rev-vdW-DF2 predicts that Mo₃WTe₈ [Pmm2, #25] (-1% biaxial strain in the (010) plane) has an energy relative to the unstrained structure of 2.354 meV/atom and an avg. in-plane stress (+ = tension) of -1.501 GPa.
PET-OMat-S (machine-learned potential) predicts that SrMnSbF [P4/nmm] (+0.75% biaxial strain in the (001) plane) (remark: doubtful: it relaxed to a cell whose proportions differ from the given one's by over 8%) has an energy relative to the unstrained structure of 0.908 meV/atom and an avg. in-plane stress (+ = tension) of 0.787 GPa.
DFT (LDA) gives Mo₃W₂Nb [C2/m, #12] (+1.6% biaxial strain in the (001) plane) (remark: doubtful) an energy relative to the unstrained structure of 11.43 meV/atom.
DFT-PBEsol gives LaMg₂Te₃F [P-6m2, #187] (+2.4% biaxial strain in the (0001) plane, other dimensions held) an energy relative to the unstrained structure of 12.74 meV/atom and an avg. in-plane stress (+ = tension) of 3.334 GPa.
PET-MAD-S 1.6+D3(BJ) (machine-learned potential) predicts that ZnO [F-43m] (+1.6% uniaxial strain along [111], other dimensions held) has an energy relative to the unstrained structure of 2.164 meV/atom and a stress along the uniaxial loading direction (positive for tension) of 3.748 GPa.
PET-OMAD-S (machine-learned potential) predicts that Ba2SrTi3O9 [Amm2] (-0.8% biaxial strain in the (001) plane) has an energy relative to the unstrained structure of 1.724 meV/atom and an avg. in-plane stress (+ = tension) of -2.837 GPa.
DFT-PBE gives Ga₂SbAs [P3m1, #156] (+3% biaxial strain in the (0001) plane, other dimensions held) an energy relative to the unstrained structure of 17.15 meV/atom and an avg. in-plane stress (+ = tension) of 3.301 GPa.
PBE+D3(BJ) predicts that β-Sn-type indium antimonide (+1.6% biaxial strain in the (001) plane, other dimensions held) (remark: doubtful) has an energy relative to the unstrained structure of 5.822 meV/atom.
PET-OMat-S (machine-learned potential) predicts that WTiO₅ [Pmn2₁, #31] (+0.8% biaxial strain in the (001) plane) has an energy relative to the unstrained structure of 1.651 meV/atom and an avg. in-plane stress (+ = tension) of 2.330 GPa.
DFT-PBEsol gives rock-salt lead selenide (+0.5% biaxial strain in the (111) plane) an energy relative to the unstrained structure of 0.302 meV/atom and an avg. in-plane stress (+ = tension) of 0.362 GPa.
DFT-PBEsol gives Si₅C₄Ge [Cm, #8] (+1.6% biaxial strain in the (001) plane) (remark: doubtful) an energy relative to the unstrained structure of 5.632 meV/atom.
DFT-r2SCAN predicts that GeSi₇ [Pm, #6] (-2.4% uniaxial strain along [001]) has an energy relative to the unstrained structure of 6.685 meV/atom and a stress along the uniaxial loading direction (positive for tension) of -4.366 GPa.
AM05 predicts that MgCdS₂ [R3m, #160] (+1% biaxial strain in the (0001) plane) has an energy relative to the unstrained structure of 1.474 meV/atom and an avg. in-plane stress (+ = tension) of 0.948 GPa.
MACE-MPA-0+D3(BJ) (machine-learned potential) predicts that Al₃P₂As [P3m1, #156] (-3.6% uniaxial strain along [0001], other dimensions held) has an energy relative to the unstrained structure of 14.93 meV/atom and a stress along the uniaxial loading direction (positive for tension) of -6.400 GPa.
GFN1-xTB (tight binding) predicts that beta-silicon carbide (+1.5% shear strain between [001] and [110]) has an energy relative to the unstrained structure of 1.398 meV/atom and a tangential stress of 2.657 GPa.
DFT (LDA) gives Ge₆SeTe₅ [Cm, #8] (+2% biaxial strain in the (001) plane) an energy relative to the unstrained structure of 4.551 meV/atom and an avg. in-plane stress (+ = tension) of 1.377 GPa.
r2SCAN+D4 predicts that wurtzite indium phosphide [P6₃mc, #186] (+2% uniaxial strain along [0001], other dimensions held) has an energy relative to the unstrained structure of 4.293 meV/atom and a stress along the uniaxial loading direction (positive for tension) of 2.661 GPa.
MACE-MPA-0 (machine-learned potential) gives LiFeS2 [P-3m1] (+3.6% shear strain between [0001] and [1-100]) an energy relative to the unstrained structure of 1.862 meV/atom and a tangential stress of 1.115 GPa.
PET-OMAD-S (machine-learned potential) predicts that MoZrN₂ [P-3m1, #164] (-1.5% biaxial strain in the (0001) plane) has an energy relative to the unstrained structure of 7.724 meV/atom and an avg. in-plane stress (+ = tension) of -7.833 GPa.
PET-OMat-S (machine-learned potential) predicts that TaScBa₂O₆ [P4/mmm, #123] (-1.2% biaxial strain in the (001) plane) has an energy relative to the unstrained structure of 4.295 meV/atom and an avg. in-plane stress (+ = tension) of -4.075 GPa.
DFT-r2SCAN gives GaBP₂ [R3m, #160] (-1.5% biaxial strain in the (0001) plane) an energy relative to the unstrained structure of 5.908 meV/atom and an avg. in-plane stress (+ = tension) of -4.075 GPa.
PW91 predicts that Si₂GeSn [Pmm2, #25] (+3% uniaxial strain along [001], other dimensions held) has an energy relative to the unstrained structure of 7.201 meV/atom and a stress along the uniaxial loading direction (positive for tension) of 3.115 GPa.
MACE-MPA-0 (machine-learned potential) gives scheelite-type strontium molybdate (+3% shear strain between [001] and [110]) an energy relative to the unstrained structure of 1.276 meV/atom and a tangential stress of 0.884 GPa.
MACE-MPA-0 (machine-learned potential) predicts that Al₂GaInO₆ [R3, #146] (+4.5% uniaxial strain along [1-100]) has an energy relative to the unstrained structure of 15.33 meV/atom and a stress along the uniaxial loading direction (positive for tension) of 10.56 GPa.